First-principles data

Formula & Space group & System & Functional & Remark & Result \\
\hline
TaNb2Ru5 & Pbam & substitutional W on the Ta site, on 1 of 4 sublattice sites & HSEsol & - & density of electronic states g(E) within roughly 0.4 eV on either side of the Fermi level 0.326 states/eV per atom \\
ZrAg5 & C2/m & Li substituting for Ag (next to 12 Ag), 1 in 30 & PBEsol & - & density of electronic states g(E) within roughly 0.4 eV on either side of the Fermi level 0.441 states/eV per atom \\
Mg2AgGeTe4 & I-42m & neutral Mg interstitial, 32-atom supercell & OFR2 & - & density of electronic states g(E) within roughly 0.4 eV on either side of the Fermi level 0.168 states/eV per atom \\
Pd3Ge & I4/mcm & substitutional Cu on the Pd site (13-fold site), on 1 of 24 sublattice sites & r2SCAN+D3(BJ)-ATM & - & density of electronic states g(E) within roughly 0.4 eV on either side of the Fermi level 0.282 states/eV per atom \\
Sc6Ga2O & Fm-3m & neutral missing O atom, 36-atom supercell & PBEsol & - & density of electronic states g(E) within roughly 0.4 eV on either side of the Fermi level 0.981 states/eV per atom \\
Hf2STe3 & C2/m & - & r2SCAN+D3(BJ) & - & density of electronic states g(E) within roughly 0.4 eV on either side of the Fermi level 0.164 states/eV per atom \\
SrCo3B2 & P6/mmm & neutral missing B atom, 36-atom supercell & HISS & - & density of electronic states g(E) within roughly 0.4 eV on either side of the Fermi level 0.206 states/eV per atom \\
CuAl2-type FeGe2 & - & substitutional Cr on the Fe site, on 1 of 8 sublattice sites & HSE03 & - & density of electronic states g(E) within roughly 0.4 eV on either side of the Fermi level 0.318 states/eV per atom; spin polarisation of the electronic states near the Fermi level 5.87 %; max. atomic spin moment ms 3.191 μB \\
Zr5Te4 & I4/m & substitutional B on the Te site, on 1 of 12 sublattice sites & PBEsol & - & density of electronic states g(E) within roughly 0.4 eV on either side of the Fermi level 0.711 states/eV per atom \\
Ta2WRu & Fm-3m & neutral missing W atom, 32-atom supercell & HSE06 & - & density of electronic states g(E) within roughly 0.4 eV on either side of the Fermi level 0.232 states/eV per atom \\
Hf3AlP & Cmcm & - & HSEsol & - & density of electronic states g(E) within roughly 0.4 eV on either side of the Fermi level 0.481 states/eV per atom \\
ZnV2O4 & I4_1/amd & substitutional Ru on the vanadium site, on 1 of 8 sublattice sites & GAM & - & density of electronic states g(E) within roughly 0.4 eV on either side of the Fermi level 0.676 states/eV per atom; spin polarisation of the electronic states near the Fermi level 8.75 %; total magnetic moment per cell 1.399 μB; max. atomic spin moment ms 1.849 μB \\
HfTiNi2Ge4 & P4mm & neutral Ti interstitial, 32-atom supercell & r2SCAN & - & density of electronic states g(E) within roughly 0.4 eV on either side of the Fermi level 0.618 states/eV per atom \\
Ca3Mg2Al & Cmmm & - & PBEsol & - & density of electronic states g(E) within roughly 0.4 eV on either side of the Fermi level 0.725 states/eV per atom \\
La10Ge3As3 & P-62m & substitutional Ga on the Ge site, on 1 of 6 sublattice sites & r2SCAN & - & density of electronic states g(E) within roughly 0.4 eV on either side of the Fermi level 0.910 states/eV per atom \\
Ba3LaTa2O9 & P-3m1 & substitutional Sb on the Ta site, on 1 of 6 sublattice sites & optB86b-vdW & doubtful: the average over energy may be far from the value at the Fermi level itself, and can even change the other way & density of electronic states g(E) within roughly 0.4 eV on either side of the Fermi level 0.155 states/eV per atom \\
TaW6Al & P4/mmm & substitutional Si on the Al site, on 1 of 4 sublattice sites & PBEsol & - & density of electronic states g(E) within roughly 0.4 eV on either side of the Fermi level 0.679 states/eV per atom \\
HfZrMn3Ge4 & Fmm2 & - & LDA & - & density of electronic states g(E) within roughly 0.4 eV on either side of the Fermi level 0.568 states/eV per atom; spin polarisation of the electronic states near the Fermi level 13.87 %; max. atomic spin moment ms 1.855 μB \\
CaW2B6 & Immm & neutral B vacancy (3-fold site), 27-atom cell & HISS & - & density of electronic states g(E) within roughly 0.4 eV on either side of the Fermi level 0.241 states/eV per atom \\
Zr3Ti4As4 & Immm & substitutional Ge on the As site (8-fold site), with 25% germanium & BEEF-vdW & - & density of electronic states g(E) within roughly 0.4 eV on either side of the Fermi level 0.763 states/eV per atom \\
Cr5B2P & Fmmm & substitutional Mo on the Cr site (9-fold site), on 1 of 20 sublattice sites & LDA & - & density of electronic states g(E) within roughly 0.4 eV on either side of the Fermi level 1.006 states/eV per atom \\
HgGeSb2 & I-42d & substitutional B on the Ge site, with 12.5% boron & PBEsol & - & density of electronic states g(E) within roughly 0.4 eV on either side of the Fermi level 0.225 states/eV per atom \\
HfMnIr2 & Pmmm & neutral Hf-on-Ir antisite defect (site 2 of 2), 32-atom supercell & PBEsol & - & density of electronic states g(E) within roughly 0.4 eV on either side of the Fermi level 0.642 states/eV per atom; total magnetic moment per cell 0.000 μB; max. atomic spin moment ms 3.165 μB \\
Sc6GeS5 & C2/m & B substituting for S (site 3 of 3), 1 in 20 & BEEF-vdW & - & density of electronic states g(E) within roughly 0.4 eV on either side of the Fermi level 0.426 states/eV per atom \\